DFT results

According to optB86b-vdW, BiPb (010) (Cmcm) has a surface energy per unit area of 0.4 J/m2.

At the r²SCAN+rVV10 level, Al2MgSb4I8 (0001) (P-3m1) shows a surface energy per unit area of 0.1 J/m2.